First-principles data

orthorhombic Ni1 Rb1 Se3 U1 (space group Cmcm) by r2SCAN+rVV10 → local magnetic moment on Ni -0.84 μ_B, local magnetic moment on U 1.95 μ_B
orthorhombic Ge1 Na1 O4 Y1 (space group Pnma) by DFT-r2SCAN → first-order pressure coefficient of the electronic gap 35.2 meV/GPa, theoretical ∂Eg/∂(ln V) -3.38 eV, theoretical derivative of the smallest direct gap with respect to ln V -3.81 eV, bulk modulus (K) 95.8 GPa
Cu3Zn3(AsO4)4 (space group P21/c) by r2SCAN shifted to the HSE06 gap → long-wavelength index of refraction 1.83, high-frequency dielectric constant 3.35, RI at 589 nm 1.87, Δn(λ → ∞) 0.099, Δn(589 nm) 0.113, V-number 31
Ni7Ge (space group P-6m2) by DFT-r2SCAN → relative change in magnetic moment per unit volumetric strain, (dM/M)/(dV/V) 1.56, bulk modulus (K) 208 GPa
MnPt2Ag (space group P4/mmm) by DFT-r2SCAN → density of states at the Fermi energy including spin-orbit interaction 0.41 per eV per atom
monoclinic Se6 Sn2 Ta1 (space group C2/m) by r2SCAN+rVV10 → bulk modulus B 32 GPa
orthorhombic Co2 F8 Na1 Zn1 (space group Cmmm) by r2SCAN+U → electron density-of-states effective mass 13 m₀, conduction-band effective DOS at 300 K 1.2e+21 per cm³, energy separation to the next conduction band of the same spin 2.16 eV, effective hole mass 35 m₀, hole DOS mass mdh 18 m₀, effective density of states for holes at T = 300 K 1.8e+21 per cm³
orthorhombic Ge5 La2 Pd3 (space group Ibam) by DFT-r2SCAN (remark: metallic, and in good metals electrons carry most of the heat) → K/μ 2.21, speed of sound (longitudinal) 4.57 km/s, vt 2.43 km/s, average sound velocity 2.71 km/s, Debye characteristic temperature 299 K, lower limit of lattice thermal conductivity 0.72 W/m·K
tetragonal Al1 Co2 Ga1 Mn2 Pd2 (space group P-4m2) by DFT-r2SCAN → optical dielectric constant (real part, 633 nm) 7.4, imaginary part of the relative permittivity at 633 nm 22
monoclinic F13 K5 Zr2 (space group C2/m) by DFT-r2SCAN → first-neighbor distance r(Zr–F) 2.05 Å, first-neighbor distance r(K–F) 2.57 Å
cubic Co4 In1 S8 (space group F-43m) by DFT-r2SCAN → reflectance at 450 nm 36 %, reflectance at 550 nm 39 %, reflectance at 633 nm 39 %, reflectance at 650 nm 41 %
tetragonal Ba2 Ge3 Si1 Zn4 (space group P-4m2) by DFT-r2SCAN (remark: metallic, and in good metals electrons carry most of the heat) → K/μ 1.58, speed of sound (longitudinal) 4.33 km/s, vt 2.53 km/s, average sound velocity 2.81 km/s, Debye characteristic temperature 302 K, lower limit of lattice thermal conductivity 0.68 W/m·K
NiSbF (space group Pmmn) by DFT-r2SCAN → bulk modulus B 101 GPa
trigonal Br6 In1 Ni1 Rb1 (space group P312) by r2SCAN+U+rVV10 → saturation magnetization 0.078 T
trigonal Ba2 Fe10 Ni1 O22 Sn2 (space group P-3m1) by r2SCAN+U → first-neighbor distance r(Fe–O) 1.86 Å, first-neighbor distance r(Ni–O) 2.05 Å, first-neighbor distance r(Sn–O) 2.07 Å, first-neighbor distance r(Ba–O) 2.89 Å
orthorhombic Au1 Ba2 S1 (space group Pmmn) by r2SCAN+rVV10 → density of states at the Fermi energy 0.51 per eV per atom